Simulation summary

Within GGA-PBE, Fe substituting for Ti in BaTiO3 in Amm2 (under +0.5% of biaxial strain in the (001) plane, 1 in 6) is found to have a net spin magnetisation per cell of 3.999 μB and a largest on-site spin moment of 3.052 μB.

Within WC, a neutral vacant magnesium site (site 3 of 3) in MgZnO₂ in #156 (36-atom cell) (remark: doubtful: the moment doesn't fit the electron count, so bands are partly filled on this k-mesh) is found to have a net spin magnetisation per cell of 1.899 μB and a largest on-site spin moment of 0.354 μB.

The neutral fluorine self-interstitial in rhombohedral GaF₃ (32-atom cell) was studied in GGA-PBEsol, where its net spin magnetisation per cell equals 1 μB and its largest on-site spin moment equals 0.529 μB.

Within GGA-PBEsol, copper incorporated on the zinc sublattice in HgZnSSe in #156 (1 in 9) (remark: doubtful) is found to have a net spin magnetisation per cell of 0.434 μB and a largest on-site spin moment of 0.100 μB.

Within PBE+D3(BJ), germanium incorporated on the aluminum sublattice in a sheet of AlPN₂ (12.5% Ge) (remark: doubtful) is found to have a net spin magnetisation per cell of 0.097 μB and a largest on-site spin moment of 0.016 μB.

Fluorine incorporated on the oxygen sublattice in NaCuO₂ in #12 (8.33% F) was studied in PBE+U, where its net spin magnetisation per cell equals 1 μB and its largest on-site spin moment equals 0.523 μB.

A neutral Cu interstitial in W3MoS8 in P-6m2 (48-atom cell) was studied in PBE+D3(BJ) (remark: doubtful), where its net spin magnetisation per cell equals 0.000 μB and its largest on-site spin moment equals 0.000 μB.

Nitrogen incorporated on the carbon sublattice (6-fold site) in Sc₄C₃ in #166 (16.7% N) was studied in DFT-LDA (remark: doubtful), where its net spin magnetisation per cell equals 0.320 μB and its largest on-site spin moment equals 0.053 μB.

Tin incorporated on the antimony sublattice in ZnSb₂O₄ in #135 (1 in 8) was studied in GGA-PBEsol (remark: doubtful), where its net spin magnetisation per cell equals 1 μB.

Within GGA-PBE, the neutral oxygen self-interstitial in KBa₃Ru₂O₉ in #194 (30-atom cell) is found to have a net spin magnetisation per cell of 8 μB and a largest on-site spin moment of 1.203 μB.

Within PBEsol+D3, a neutral vacant cesium site in Cs₂SbCl₆ in #141 (36-atom cell) (remark: doubtful) is found to have a net spin magnetisation per cell of 0.000 μB and a largest on-site spin moment of 0.000 μB.

In substituting for Si (site 2 of 2) in SiC in Cmc21 (under +2% of biaxial strain in the (11-20) plane, 25% In) was studied in WC (remark: doubtful), where its net spin magnetisation per cell equals 0.164 μB and its largest on-site spin moment equals 0.069 μB.